orthorhombic Pbca (antipolar) ZrO₂ doped with Y at a 6.25% cation-site fraction and O-deficient through 1.56% compensating and 1.56% uncompensated O-site vacancies (stress-free, Zr₃₀Y₂O₆₂ SQS supercell, one configuration) was studied in r2SCAN+rVV10 (remark: not checked against measurements), where its short lattice constant of the pseudocubic cell equals 5.047 Å, its middle pseudocubic lattice parameter equals 5.103 Å and its length of the longest pseudocubic cell edge equals 5.267 Å.

Sc-doped polar orthorhombic Hf₀.₅Zr₀.₅O₂ (Pca2₁) with Sc on 6.25% of cation sites and charge-compensating vacancies on 1.56% of O sites (+2% biaxial strain relative to the polar phase's (001) plane, lowest-energy orientation for this phase, one Hf₁₅Zr₁₅Sc₂O₆₃ SQS cell) was studied in PBEsol (remark: not checked against measurements), where its short lattice constant of the pseudocubic cell equals 4.974 Å, its middle pseudocubic lattice parameter equals 5.135 Å and its length of the longest pseudocubic cell edge equals 5.338 Å.

Within r2SCAN+rVV10, antipolar orthorhombic (Pbca) Hf0.5Zr0.5O2 with Y on 12.5% of the cation sites, Ti on 6.25% of the cation sites and compensating vacancies on 3.12% of the O sites (stress-free, one quasi-random Hf13Zr13Y4Ti2O62 cell) (remark: not checked against measurements) is found to have a short lattice constant of the pseudocubic cell of 5.049 Å, a middle pseudocubic lattice parameter of 5.111 Å and a length of the longest pseudocubic cell edge of 5.243 Å.

ZrO₂:In,Nb (12.5 and 12.5 cat%, respectively) in the monoclinic P21/c phase (stress-free, Zr₂₄In₄Nb₄O₆₄ SQS supercell, one configuration) was studied in LDA (remark: not checked against measurements), where its short lattice constant of the pseudocubic cell equals 5.068 Å, its middle pseudocubic lattice parameter equals 5.171 Å and its length of the longest pseudocubic cell edge equals 5.226 Å.

tetragonal (P42/nmc) HfO2 with Ce on 25% of the cation sites (stress-free, one quasi-random Hf24Ce8O64 cell) was studied in HSE06 (remark: not checked against measurements; the tetragonal cell is distorted, and is tetragonal only on average), where its short lattice constant of the pseudocubic cell equals 5.154 Å, its middle pseudocubic lattice parameter equals 5.172 Å and its length of the longest pseudocubic cell edge equals 5.300 Å.

HfO₂:Lu,Nb (3.12 and 3.12 cat%, respectively) in the monoclinic P21/c phase (stress-free, Hf₃₀LuNbO₆₄ SQS supercell, one configuration) was studied in HSE06 (remark: not checked against measurements), where its short lattice constant of the pseudocubic cell equals 5.129 Å, its middle pseudocubic lattice parameter equals 5.175 Å and its length of the longest pseudocubic cell edge equals 5.305 Å.

Within HSE06, monoclinic (P21/c) Hf0.5Zr0.5O2 with Cr on 6.25% of the cation sites and compensating vacancies on 1.56% of the O sites (stress-free, one quasi-random Hf15Zr15Cr2O63 cell) (remark: not checked against measurements) is found to have a short lattice constant of the pseudocubic cell of 5.131 Å, a middle pseudocubic lattice parameter of 5.157 Å and a length of the longest pseudocubic cell edge of 5.315 Å.

t-phase ZrO₂ (P42/nmc) with 3.12% Ni (cation-site basis) and 1.56% compensating O vacancies (O-site basis) (stress-free, Zr₃₁NiO₆₃ SQS supercell, one configuration) was studied in PBEsol (remark: not checked against measurements), where its short lattice constant of the pseudocubic cell equals 5.065 Å, its middle pseudocubic lattice parameter equals 5.065 Å and its length of the longest pseudocubic cell edge equals 5.161 Å.

Within LDA, (Al, Ta)-codoped t-HfO₂ (P42/nmc) with dopants on 6.25% and 6.25% of cation sites, respectively (0% biaxial strain relative to the polar phase's (001) plane, lowest-energy orientation for this phase, one Hf₂₈Al₂Ta₂O₆₄ SQS cell) (remark: not checked against measurements; the tetragonal cell is distorted, and is tetragonal only on average) is found to have a short lattice constant of the pseudocubic cell of 4.941 Å, a middle pseudocubic lattice parameter of 5.030 Å and a length of the longest pseudocubic cell edge of 5.178 Å.

Within PBEsol, polar orthorhombic (Pca21) ZrO2 with Sc on 6.25% of the cation sites and compensating vacancies on 1.56% of the O sites (clamped to the polar phase's (111) plane at -2% biaxial strain, in its own lowest orientation, one quasi-random Zr30Sc2O63 cell) (remark: not checked against measurements) is found to have a short lattice constant of the pseudocubic cell of 5.019 Å, a middle pseudocubic lattice parameter of 5.052 Å and a length of the longest pseudocubic cell edge of 5.199 Å.

Within LDA, tetragonal (P42/nmc) ZrO2 with Cd on 9.38% of the cation sites and compensating vacancies on 4.69% of the O sites (stress-free, one quasi-random Zr29Cd3O61 cell) (remark: not checked against measurements; the tetragonal cell is distorted, and is tetragonal only on average) is found to have a short lattice constant of the pseudocubic cell of 5.048 Å, a middle pseudocubic lattice parameter of 5.072 Å and a length of the longest pseudocubic cell edge of 5.081 Å.

75 cat.% Zr-doped HfO₂ in the antipolar o-phase (Pbca) with the dopant atoms progressively filling adjoining cation layers perpendicular to the b direction of the ferroelectric cell (supercell of Zr₂₄Hf₈O₆₄, σ_ij = 0 for all components) was studied in r2SCAN+rVV10, where its short lattice constant of the pseudocubic cell equals 5.023 Å, its middle pseudocubic lattice parameter equals 5.074 Å and its length of the longest pseudocubic cell edge equals 5.249 Å.

Within r2SCAN, aluminum–gallium co-doped tetragonal ZrO₂ (P42/nmc), on 6.25% and 6.25% of cation sites respectively, with 3.12% of O sites vacant as compensation (stress-free, Zr₂₈Al₂Ga₂O₆₂ SQS supercell, one configuration) (remark: not checked against measurements; the tetragonal cell is distorted, and is tetragonal only on average) is found to have a short lattice constant of the pseudocubic cell of 5.062 Å, a middle pseudocubic lattice parameter of 5.085 Å and a length of the longest pseudocubic cell edge of 5.196 Å.

Within HSE06, cadmium-doped Hf₀.₅Zr₀.₅O₂, monoclinic P21/c polymorph, 6.25% cation-site substitution, 3.12% of O sites vacant as compensation (stress-free, Hf₁₅Zr₁₅Cd₂O₆₂ SQS supercell, one configuration) (remark: not checked against measurements) is found to have a short lattice constant of the pseudocubic cell of 5.148 Å, a middle pseudocubic lattice parameter of 5.201 Å and a length of the longest pseudocubic cell edge of 5.322 Å.

t-phase ZrO₂ (P42/nmc) with 12.5% Gd (cation-site basis) and 3.12% compensating O vacancies (O-site basis) (-2% biaxial strain relative to the polar phase's (111) plane, lowest-energy orientation for this phase, one Zr₂₈Gd₄O₆₂ SQS cell) was studied in r2SCAN+rVV10 (remark: not checked against measurements; the tetragonal cell is distorted, and is tetragonal only on average), where its short lattice constant of the pseudocubic cell equals 5.125 Å, its middle pseudocubic lattice parameter equals 5.142 Å and its length of the longest pseudocubic cell edge equals 5.144 Å.

Within LDA, t-phase HfO₂ (P42/nmc) with 6.25% Gd (cation-site basis) and 1.56% compensating O vacancies (O-site basis) (0% biaxial strain relative to the polar phase's (001) plane, lowest-energy orientation for this phase, one Hf₃₀Gd₂O₆₃ SQS cell) (remark: not checked against measurements; the tetragonal cell is distorted, and is tetragonal only on average) is found to have a short lattice constant of the pseudocubic cell of 4.996 Å, a middle pseudocubic lattice parameter of 5.046 Å and a length of the longest pseudocubic cell edge of 5.199 Å.

Within r2SCAN, tetragonal (P42/nmc) HfO2 with In on 3.12% of the cation sites and Nb on 3.12% of the cation sites (stress-free, one quasi-random Hf30InNbO64 cell) (remark: not checked against measurements) is found to have a short lattice constant of the pseudocubic cell of 5.063 Å, a middle pseudocubic lattice parameter of 5.072 Å and a length of the longest pseudocubic cell edge of 5.217 Å.

Ti-doped antipolar orthorhombic Pbca ZrO₂ with 6.25% of the cation sites occupied by Ti (+1% biaxial strain relative to the polar phase's (111) plane, lowest-energy orientation for this phase, one Zr₃₀Ti₂O₆₄ SQS cell) was studied in r2SCAN+rVV10 (remark: not checked against measurements), where its short lattice constant of the pseudocubic cell equals 5.041 Å, its middle pseudocubic lattice parameter equals 5.089 Å and its length of the longest pseudocubic cell edge equals 5.273 Å.

Within LDA, lanthanum-doped Hf₀.₅Zr₀.₅O₂, monoclinic P21/c polymorph, 6.25% cation-site substitution, 1.56% of O sites vacant as compensation (+1% biaxial strain relative to the polar phase's (111) plane, lowest-energy orientation for this phase, one Hf₁₅Zr₁₅La₂O₆₃ SQS cell) (remark: not checked against measurements) is found to have a short lattice constant of the pseudocubic cell of 4.921 Å, a middle pseudocubic lattice parameter of 5.063 Å and a length of the longest pseudocubic cell edge of 5.279 Å.

monoclinic HfO₂ (P21/c) alloyed with Ce at 12.5% of the metal sites (0% biaxial strain relative to the polar phase's (001) plane, lowest-energy orientation for this phase, one Hf₂₈Ce₄O₆₄ SQS cell) was studied in LDA (remark: not checked against measurements), where its short lattice constant of the pseudocubic cell equals 5.032 Å, its middle pseudocubic lattice parameter equals 5.218 Å and its length of the longest pseudocubic cell edge equals 5.259 Å.

Within r2SCAN, t-phase HfO₂ (P42/nmc) with 18.8% Sc (cation-site basis) and 4.69% compensating O vacancies (O-site basis) (stress-free, Hf₂₆Sc₆O₆₁ SQS supercell, one configuration) (remark: not checked against measurements; the tetragonal cell is distorted, and is tetragonal only on average; nearer to cubic than to tetragonal) is found to have a short lattice constant of the pseudocubic cell of 5.074 Å, a middle pseudocubic lattice parameter of 5.080 Å and a length of the longest pseudocubic cell edge of 5.095 Å.

Within r2SCAN+rVV10, vacancy-compensated Ni-doped ZrO₂ in the antipolar Pbca structure, 6.25% Ni on cation sites, 3.12% V_O on O sites (stress-free, Zr₃₀Ni₂O₆₂ SQS supercell, one configuration) (remark: not checked against measurements) is found to have a short lattice constant of the pseudocubic cell of 5.025 Å, a middle pseudocubic lattice parameter of 5.099 Å and a length of the longest pseudocubic cell edge of 5.237 Å.

Within r2SCAN, vacancy-compensated Ba-doped HfO₂ in the antipolar Pbca structure, 3.12% Ba on cation sites, 1.56% V_O on O sites (-1% biaxial strain relative to the polar phase's (111) plane, lowest-energy orientation for this phase, one Hf₃₁BaO₆₃ SQS cell) (remark: not checked against measurements) is found to have a short lattice constant of the pseudocubic cell of 5.003 Å, a middle pseudocubic lattice parameter of 5.078 Å and a length of the longest pseudocubic cell edge of 5.240 Å.

monoclinic (P21/c) ZrO2 with Y on 6.25% of the cation sites and compensating vacancies on 1.56% of the O sites (clamped to the polar phase's (001) plane at +1% biaxial strain, in its own lowest orientation, one quasi-random Zr30Y2O63 cell) was studied in PBEsol (remark: not checked against measurements), where its short lattice constant of the pseudocubic cell equals 5.116 Å, its middle pseudocubic lattice parameter equals 5.273 Å and its length of the longest pseudocubic cell edge equals 5.318 Å.

Within LDA, La/Nb-codoped HfO₂ in the antipolar Pbca phase, 3.12 cation% La and 3.12 cation% Nb (stress-free, Hf₃₀LaNbO₆₄ SQS supercell, one configuration) (remark: not checked against measurements) is found to have a short lattice constant of the pseudocubic cell of 4.967 Å, a middle pseudocubic lattice parameter of 5.017 Å and a length of the longest pseudocubic cell edge of 5.187 Å.

(Al, Si)-codoped Hf₀.₅Zr₀.₅O₂ in the antipolar Pbca structure (12.5% and 6.25% cation substitution, respectively, with compensating vacancies at 3.12% of O sites) (stress-free, Hf₁₃Zr₁₃Al₄Si₂O₆₂ SQS supercell, one configuration) was studied in PBEsol (remark: not checked against measurements), where its short lattice constant of the pseudocubic cell equals 4.950 Å, its middle pseudocubic lattice parameter equals 5.052 Å and its length of the longest pseudocubic cell edge equals 5.152 Å.

Within r2SCAN+rVV10, antipolar ZrO₂ (orthorhombic, Pbca, No. 61) with site occupancies of 12.5% Sc (cation) and 6.25% F (anion) (stress-free, Zr₂₈Sc₄O₆₀F₄ SQS supercell, one configuration) (remark: not checked against measurements) is found to have a short lattice constant of the pseudocubic cell of 5.028 Å, a middle pseudocubic lattice parameter of 5.092 Å and a length of the longest pseudocubic cell edge of 5.250 Å.

Within PBEsol, (Ba, W)-codoped t-ZrO₂ (P42/nmc) with dopants on 6.25% and 6.25% of cation sites, respectively (stress-free, Zr₂₈Ba₂W₂O₆₄ SQS supercell, one configuration) (remark: not checked against measurements; the tetragonal cell is distorted, and is tetragonal only on average) is found to have a short lattice constant of the pseudocubic cell of 5.130 Å, a middle pseudocubic lattice parameter of 5.154 Å and a length of the longest pseudocubic cell edge of 5.227 Å.

Within PBEsol, monoclinic HfO₂ (P21/c) with compensating vacancies on 3.12% of the O sites and 12.5 cat.% Al successively filling adjacent cation planes perpendicular to the b axis of the polar phase (supercell of Hf₂₈Al₄O₆₂, σ_ij = 0 for all components) (remark: not checked against measurements) is found to have a short lattice constant of the pseudocubic cell of 5.083 Å, a middle pseudocubic lattice parameter of 5.122 Å and a length of the longest pseudocubic cell edge of 5.275 Å.

monoclinic (P21/c) HfO2 with Lu on 18.8% of the cation sites and compensating vacancies on 4.69% of the O sites (stress-free, one quasi-random Hf26Lu6O61 cell) was studied in LDA (remark: not checked against measurements), where its short lattice constant of the pseudocubic cell equals 5.111 Å, its middle pseudocubic lattice parameter equals 5.141 Å and its length of the longest pseudocubic cell edge equals 5.252 Å.

(La, Al)-codoped Hf₀.₅Zr₀.₅O₂ in the antipolar Pbca structure (6.25% and 6.25% cation substitution, respectively, with compensating vacancies at 3.12% of O sites) (stress-free, Hf₁₄Zr₁₄La₂Al₂O₆₂ SQS supercell, one configuration) was studied in PBEsol (remark: not checked against measurements), where its short lattice constant of the pseudocubic cell equals 5.045 Å, its middle pseudocubic lattice parameter equals 5.103 Å and its length of the longest pseudocubic cell edge equals 5.191 Å.

antipolar orthorhombic (Pbca) ZrO2 with Pb on 9.38% of the cation sites and compensating vacancies on 4.69% of the O sites (stress-free, one quasi-random Zr29Pb3O61 cell) was studied in r2SCAN (remark: not checked against measurements), where its short lattice constant of the pseudocubic cell equals 5.033 Å, its middle pseudocubic lattice parameter equals 5.171 Å and its length of the longest pseudocubic cell edge equals 5.312 Å.